Simulation summary

Ge(110), with one H on each top Ge atom, etch step (*Ge)(*GeH)2Ge(OH) + H2O(g) + NH3(g) → (*GeH)2Ge(OH)2 + *GeH + NH3(g) (H2O breaking the Ge-Ge back bond, with NH3 as the proton's relay), 1.36 nm² cell; HSE06-D3(BJ)//r2SCAN+rVV10 (remark: its k-points omit Γ, so the gap may be too wide; the saddle covers only a later part of the step); calculated gap of the thin slab with its surface states (at the transition state) 2.31 eV
amorphous Ga-Zn oxide (Ga:Zn = 1:2), O atom (bonded to 1 Ga and 3 Zn; 3.21 Å from the defect) at an O vacancy (charge 0; the missing O was bonded to 1 Ga and 2 Zn; nearest metals Zn at 1.6 Å, Zn at 1.6 Å, Ga at 1.6 Å, Zn at 3.3 Å and Zn at 3.4 Å); DFT (r2SCAN) (remark: such values missed their lab check; a learned potential made the glass); quadrupole coupling C_Q of ¹⁷O -2.81 MHz; field-gradient asymmetry η 0.70